CaAl₃Ge (space group P1), neutral aluminum vacancy (V_Al) (site 1 of 3), pure-element reservoirs, 25-atom supercell by DFT-r2SCAN (remark: doubtful: it includes the strain energy of another functional's geometry) -> E_f 0.05 eV
MgHfPtZn (space group F-43m), aluminum-for-platinum substitution (Al_Pt), x_Al = 12.5% by DFT-PBEsol -> DOS near EF (about ±0.4 eV) 0.361 states/eV per atom
Rh₂Pt (space group Pnma), (100) facet, 10.8 Å slab by DFT-r2SCAN -> vacuum work function 4.69 eV
MnFe₄Al₃ (space group P4/mmm), (110) facet, 7.9 Å slab by DFT-PBEsol -> surface energy γ 2.49 J/m2
LaTiSb₂ (space group P4/nmm) by PET-MAD-S 1.6 (machine-learned potential) -> formation energy per atom -0.91 eV atom⁻¹
VW₂Si₆ (space group C222) by PET-OMAD-S (machine-learned potential) -> bulk modulus B0 203 GPa
TiRu, (110) film, ~9 Å thick, outermost Ti replaced by Fe by WC -> magnetic moment 0.88 μ_B/atom
Sc₃GeS₂ (space group P-3m1), bismuth-for-germanium substitution (Bi_Ge), 1 in every 4 substituted by DFT-r2SCAN -> lattice constant a 3.787 Å, unit cell dimension c 9.332 Å, average bond length at the dopant site (6 nearest neighbors) 2.835 Å, ΔV/V (per-atom volumes) 2.167 %